Calculated properties

Q: What does DFT-r2SCAN give for SrNbO3 in Pnma?
A: The formation energy from the elements is -3.10 eV per atom.

Q: What does DFT-r2SCAN give for ordered Hf2.5Zr0.5S4 in Pm, no. 6?
A: The formation energy from the elements is -1.75 eV per atom.

Task: estimate the DFT-r2SCAN result for intermetallic Fe3Co in P42/mmc, no. 131.
Answer: formation energy from the elements -0.13 eV per atom

Q: What does r2SCAN+rVV10 give for TlRhO2(OH)2 in P21, no. 4?
A: The formation energy from the elements is -0.98 eV per atom.

Task: estimate the DFT-r2SCAN result for Gd4LuSc3O12 in P-1.
Answer: formation energy from the elements -3.75 eV per atom

Q: What does DFT-HSE06 give for CsAg5Se3 in P42/mnm?
A: The formation energy from the elements is -0.42 eV per atom.

Task: estimate the DFT-r2SCAN result for CuPt-ordered In0.5Ga0.5As in R3m, no. 160.
Answer: formation energy from the elements -0.39 eV per atom

Task: estimate the DFT-PBEsol result for La3GaHf5Se3S10 in C2/m, no. 12.
Answer: formation energy from the elements -1.71 eV per atom